r2SCAN+D3(BJ) predicts that orthorhombic GaInS₃ (space group Cmc2₁, no. 36) has a formation energy of -0.9 eV/atom.

PBEsol gives La3Y5Ge3Se5 (space group Cm) a formation energy of -1.6 eV/atom.

PET-MAD-S 1.6 (machine-learned potential) gives CuIr3In8 (space group Pm-3m) a formation energy of -0.2 eV/atom.

mBEEF predicts that AgAuSn (space group F-43m) (remark: doubtful: it includes the strain energy of another functional's geometry) has a formation energy of -0.2 eV/atom.

HSE06 predicts that Ga5Al2N7 (space group Imm2) has a formation energy of -0.8 eV/atom.

BEEF-vdW gives tetragonal WTa₂ZrC₄ (space group I4̄m2, no. 119) (remark: doubtful: it includes the strain energy of another functional's geometry) a formation energy of -0.5 eV/atom.

HSE06 gives monoclinic Al₅Cu₂Ag₂Ni (space group Cm, no. 8) a formation energy of -0.2 eV/atom.

r2SCAN+D3(BJ) predicts that a two-dimensional crystal of monoclinic ordered GaSe₀.₇₅S₀.₂₅ (space group C2/m, no. 12) (1 layer) has a formation energy of -0.7 eV/atom.

MACE-MPA-0 (machine-learned potential) gives orthorhombic Sn₃InAg₂Cu₂Ni₄ (space group Imm2, no. 44) a formation energy of 0.0 eV/atom.

HSE06 predicts that rhombohedral TiRb₂KCl₆ (space group R3̄, no. 148) has a formation energy of -2.1 eV/atom.

r2SCAN gives monoclinic BiSnCsI₅Br (space group Cc, no. 9) (remark: doubtful: it includes the strain energy of another functional's geometry) a formation energy of -1.0 eV/atom.

LDA gives Rb2PdH2 (space group I4/mmm) (remark: doubtful: it includes the strain energy of another functional's geometry) a formation energy of -0.3 eV/atom.

PBEsol predicts that tetragonal ReZnPbSrO₆ (space group I4̄, no. 82) has a formation energy of -1.8 eV/atom.

PET-OMat-S (machine-learned potential) predicts that FeMn5Pt4 (space group Amm2) (remark: doubtful: it relaxed to a cell whose proportions differ from the given one's by over 8%) has a formation energy of -0.1 eV/atom.

WC gives hexagonal MnRbBr₃ (space group P6₃/mmc, no. 194) (remark: not the ground state) a formation energy of -1.5 eV/atom.

r2SCAN+SOC gives trigonal InAg₆Sr₂ (space group P3̄m1, no. 164) a formation energy of -0.2 eV/atom.

r2SCAN+SOC gives cubic SnRa₂ (space group Fm3̄m, no. 225) a formation energy of -0.6 eV/atom.

HSE06 predicts that monoclinic Mo₄WNb₂Ta (space group P2/m, no. 10) has a formation energy of -0.1 eV/atom.

LDA gives RuRh5Al6 (space group Immm) (remark: doubtful: it includes the strain energy of another functional's geometry) a formation energy of -1.1 eV/atom.

PBEsol predicts that AgAlSiTe2Se2 (space group C2) has a formation energy of -0.3 eV/atom.

vdW-DF2 predicts that tetragonal ordered YSc₂In₀.₅Ga₀.₅C (space group I4/mmm, no. 139) has a formation energy of -0.6 eV/atom.

r2SCAN+rVV10 gives monoclinic W₃Ta₂Si₁₀ (space group C2/m, no. 12) (remark: doubtful: it includes the strain energy of another functional's geometry) a formation energy of -0.4 eV/atom.

r2SCAN gives SrScIn (space group P4/nmm) a formation energy of -0.4 eV/atom.

optB88-vdW predicts that hexagonal Al₃PdIr₂Zr₃ (space group P6̄2m, no. 189) (remark: doubtful: it includes the strain energy of another functional's geometry) has a formation energy of -0.9 eV/atom.

SevenNet-0 (machine-learned potential) predicts that tetragonal ordered ScTa₀.₅Nb₀.₅O₄ (space group I4̄, no. 82) has a formation energy of -3.1 eV/atom.

r2SCAN gives orthorhombic HgCd₂S₃ (space group Cmc2₁, no. 36) a formation energy of -0.6 eV/atom.

PET-MAD-S 1.6 (machine-learned potential) predicts that monoclinic Tl₅LaTe₄ (space group C2/m, no. 12) has a formation energy of -0.8 eV/atom.

PET-OMAD-S+D3(BJ) (machine-learned potential) predicts that monoclinic GaBiSe₃ (space group P2₁/m, no. 11) has a formation energy of -0.3 eV/atom.

MS1 gives TiV3 (space group Cmcm) (remark: doubtful: it includes the strain energy of another functional's geometry) a formation energy of 0.1 eV/atom.

r2SCAN gives monoclinic Al₄Ga₆ScYN₁₂ (space group C2, no. 5) a formation energy of -1.1 eV/atom.

SOGGA gives rhombohedral AuPt₂Ru (space group R3̄m, no. 166) (remark: doubtful: it includes the strain energy of another functional's geometry) a formation energy of 0.1 eV/atom.

r2SCAN gives PdIn2 (space group I4/mcm) a formation energy of -0.4 eV/atom.